Calculated properties

AlSrGeH [P3m1, No. 156], temperature: 300, doping: 19 by r2SCAN → complexity factor with 10¹⁹ holes per cm³ at 300 K 1.6, peak power factor with holes at 300 K for 10 fs 7.9 μW/(cm K²), peak power factor with holes at 300 K for 10 fs along the best axis 10.6 μW/(cm K²), ratio of the best axis's peak power factor with holes at 300 K to the worst axis's at that doping 3.9